DFT-r2SCAN gives orthorhombic HfNb4In in Cmmm a C_abs/V of a small sphere in water (400–700 nm) of 14 μm²/μm³ and a C_abs/V of a small sphere in water (700–1350 nm) of 3.9 μm²/μm³.
DFT-r2SCAN gives tetragonal HfPt6Sb in P4/mmm a C_abs/V of a small sphere in water (400–700 nm) of 8.6 μm²/μm³ and a C_abs/V of a small sphere in water (700–1350 nm) of 2.8 μm²/μm³.
DFT-r2SCAN gives orthorhombic CoRu in Pmma a C_abs/V of a small sphere in water (400–700 nm) of 6.8 μm²/μm³ and a C_abs/V of a small sphere in water (700–1350 nm) of 2.3 μm²/μm³.
DFT-r2SCAN predicts that orthorhombic Sr3Ni2As3 in Cmcm has a C_abs/V of a small sphere in water (400–700 nm) of 20 μm²/μm³ and a C_abs/V of a small sphere in water (700–1350 nm) of 4.6 μm²/μm³.
DFT-r2SCAN predicts that hexagonal Sr3Al4Sn2 in P-62m has a C_abs/V of a small sphere in water (400–700 nm) of 17 μm²/μm³ and a C_abs/V of a small sphere in water (700–1350 nm) of 4.5 μm²/μm³.
r2SCAN+rVV10 gives YPo in Fm-3m a C_abs/V of a small sphere in water (400–700 nm) of 21 μm²/μm³ and a C_abs/V of a small sphere in water (700–1350 nm) of 18 μm²/μm³.
DFT-r2SCAN gives rhombohedral SrCa2LaIn4 in R-3m a C_abs/V of a small sphere in water (400–700 nm) of 20 μm²/μm³ and a C_abs/V of a small sphere in water (700–1350 nm) of 6.6 μm²/μm³.
DFT-r2SCAN predicts that tetragonal Y2Mg2Fe in I4/mmm has a C_abs/V of a small sphere in water (400–700 nm) of 20 μm²/μm³ and a C_abs/V of a small sphere in water (700–1350 nm) of 5.1 μm²/μm³.